Computed values

* Ba1 Ca1 Zn1 (P4/mmm, tetragonal): PBEsol density of states within about 0.2 eV of the Fermi energy 0.869 states/eV per atom, G_VRH 13.59 GPa, modulus of elasticity (Hill average) 33.37 GPa, single-crystal elastic constant C11 43.07 GPa, single-crystal elastic constant C12 9.12 GPa, single-crystal elastic constant C13 12.93 GPa
* BaV2O6 (C2/m): HSE06 theoretical bandgap energy 4.5 eV